Simulation summary

[transition-state theory on r2SCAN+rVV10] otherwise clean Si(001)-2×1, reaction SiH2* → SiH* + H* (decomposition of an adsorbed fragment; the group's H moves to a surface Si atom that is two bonds from its site) bridging the two atoms of one dimer (Si and Si), 2.36 nm² cell (remark: this method missed its lab check on barriers; the path was followed in a higher electronic state): log10 k (k in s⁻¹) at 400 °C = 5.3, log10 k (k in s⁻¹) at 600 °C = 7.0, log10 k (k in s⁻¹) at 800 °C = 8.2, log10 k (k in s⁻¹) at 1000 °C = 8.9